First-principles data

Q: What does r2SCAN give for the SrSi/SiGe(001) interface?
A: The energy per unit interface area is 0.173 J m⁻².

Q: What does a dielectric-dependent hybrid + SOC give for a β-Al$_{0.25}$In$_{0.5}$Ga$_{1.25}$O$_{3}$/β-AlIn$_{x}$Ga$_{1-x}$O$_{3}$ (x = 0.5) heterostructure, pseudomorphic on β-Al$_{0.5}$In$_{0.5}$GaO$_{3}$(010) (remark: this method failed a lab check: barrier for holes)?
A: The band offset VBM(β-Al$_{0.25}$In$_{0.5}$Ga$_{1.25}$O$_{3}$) − VBM(β-AlIn$_{0.5}$Ga$_{0.5}$O$_{3}$) is 0.163 eV.

Task: estimate the r²SCAN+rVV10 with HSE06 band edges result for the Fm$\bar{3}$m KF(100)/R3m KBrO$_{3}$(11$\bar{2}$0) heterojunction.
Answer: band offset VBM(KF) − VBM(KBrO$_{3}$) -1.61 eV and band offset CBM(KF) − CBM(KBrO$_{3}$) 2.01 eV

Q: What does r²SCAN+rVV10 give for LaAlO$_{3}$(10$\bar{1}$0) (rhombohedral perovskite type) with a Ru(0001) overlayer (remark: this method failed a lab check: a work of adhesion's change between two substrates)?
A: The ideal work of separation (W$_{sep}$) is 1.15 J m⁻², the interfacial work of adhesion (bounded above by 2γ of the metal) is 1.15 J m⁻² and the Young's contact angle is 130 degrees.

Task: estimate the r²SCAN+rVV10 result for Amm2 KNbO$_{3}$(010) with a Pnma CaZrO$_{3}$(001) overlayer, fit 2.
Answer: separation work 2.46 J m⁻², minimum atom–atom distance between film and substrate 2.05 Å and interface dipole -0.461 eV

Q: What does HSE06 + SOC give for Al0.625Ga0.375N/In0.0625Al0.9375N on Al0.625Ga0.375N(10−10) (remark: this method failed a lab check: barrier for holes)?
A: The band offset VBM(Al$_{0.625}$Ga$_{0.375}$N) − VBM(In$_{0.0625}$Al$_{0.9375}$N) is 0.131 eV.

Task: estimate the r²SCAN+rVV10 result for Immm Rb$_{2}$PtS$_{2}$(001) with a Fm$\bar{3}$m MgS(100) overlayer.
Answer: separation work 0.258 J m⁻², minimum atom–atom distance between film and substrate 3.57 Å and interface dipole 0.705 eV

Task: estimate the HSE06 + SOC result for In0.25Ga0.75As/In0.5Al0.5P on GaAs(001).
Answer: band offset CBM(In$_{0.5}$Al$_{0.5}$P) − CBM(In$_{0.25}$Ga$_{0.75}$As) 0.391 eV, band offset VBM(In$_{0.25}$Ga$_{0.75}$As) − VBM(In$_{0.5}$Al$_{0.5}$P) 0.858 eV, calculated E$_{g}$(In$_{0.25}$Ga$_{0.75}$As) 0.950 eV and calculated E$_{g}$(In$_{0.5}$Al$_{0.5}$P) 2.20 eV

Q: What does r²SCAN+rVV10 give for P4$_{2}$/nmc ZrO$_{2}$(001) with a Pnma Sr$_{2}$Sn(100) overlayer?
A: The separation work is 0.927 J m⁻², the minimum atom–atom distance between film and substrate is 2.41 Å and the interface dipole is -1.22 eV.

Q: What does r²SCAN+rVV10 with HSE06 band edges give for the Fm$\bar{3}$m K$_{2}$SiF$_{6}$(110)/Cmc2$_{1}$ HfGeTe$_{4}$(010) heterojunction?
A: The band offset VBM(K$_{2}$SiF$_{6}$) − VBM(HfGeTe$_{4}$) is -5.77 eV and the band offset CBM(K$_{2}$SiF$_{6}$) − CBM(HfGeTe$_{4}$) is 3.78 eV.

Task: estimate the r2SCAN result for the Tb/CdSe(10$\bar{1}$0) interface.
Answer: energy per unit interface area -3.11 J m⁻²

Q: What does r²SCAN+rVV10 with HSE06 band edges give for Pnma NaMgF3(101) on I41/a SrMoO4(001), fit 2?
A: The band offset VBM(NaMgF$_{3}$) − VBM(SrMoO$_{4}$) is -1.38 eV and the band offset CBM(NaMgF$_{3}$) − CBM(SrMoO$_{4}$) is 3.05 eV.

Q: What does r²SCAN+rVV10 with HSE06 band edges give for Pm$\bar{3}$n Mo$_{3}$Si(100) on Fm$\bar{3}$m SrS(100) (remark: this method failed a lab check: a barrier's change between two metals on one substrate)?
A: The n-type Schottky barrier height is 0.553 eV and the p-type Schottky barrier height is 2.86 eV.

Q: What does r2SCAN give for TiTaC$_{2}$ (R$\bar{3}$m)?
A: The V/N is 10.7 A^3/atom.

Q: What does a dielectric-dependent hybrid + SOC give for β-In0.25Ga1.75O3/β-Al0.25Ga1.75O3 on β-Al0.25Ga1.75O3(−201) (remark: this method failed a lab check: barrier for holes)?
A: The band offset VBM(β-In$_{0.25}$Ga$_{1.75}$O$_{3}$) − VBM(β-Al$_{0.25}$Ga$_{1.75}$O$_{3}$) is 0.160 eV.

Task: estimate the r²SCAN+rVV10 result for Ba2CdSiF2 (P63/mmc).
Answer: bulk modulus B 51 GPa